Calculated properties

Al(C2H5)Br adsorbed on Al-terminated D023-ZrAl3(110) / rev-vdW-DF2 / shortest bond from adsorbate Al to surface Zr 2.80 Å / shortest bond from adsorbate Al to surface Al 2.86 Å / shortest bond from adsorbate Br to surface Al 2.54 Å / Al-Br bond length within the adsorbate 2.59 Å / Al-C bond length within the adsorbate 1.99 Å / longest C-H bond length within the adsorbate 1.11 Å